Simulation summary

Ba2ZnF7 (#15) was studied in r2SCAN, where its volumetric mass density equals 5.00 g/cm^3.
Pt2AgZn (#123) was studied in r2SCAN, where its C11 equals 293 GPa, its C12 equals 106 GPa, its C13 equals 156 GPa, its C33 equals 211 GPa, its C44 equals 69.0 GPa and its C66 equals 38.9 GPa.